According to PBE, aluminum on (110)-oriented germanium capped with 2 atomic layers of ZnSe has an electron barrier of 0.908 eV, a log10 of the density of mid-gap states of 13.69 per eV and cm² and a work of separation of 0.911 J/m².
According to PBE, Pt/2-plane ZnS/GaP(110) with H at the Pt/ZnS interface has an electron barrier of 1.97 eV, a log10 of the density of mid-gap states of 13.08 per eV and cm², a work of separation of 0.982 J/m² and a pinning slope S of 0.47.
At the PBE level, the Ti contact on GaP(110) with 2 monolayers of Si in between shows an electron barrier of 1.49 eV, a log10 of the density of mid-gap states of 13.77 per eV and cm² and a work of separation of 2.60 J/m².
According to PBE, Zr3Si5 on Si, 1/3 Al in plane 2, doped to 1 × 10²⁰ cm⁻³ has an electron barrier of 0.183 eV, a work of separation of 2.50 J/m², a Fermi level's depth in the slab's own bands of 0.00 eV and a log10 of the p-type contact resistivity of -7.90 Ω cm².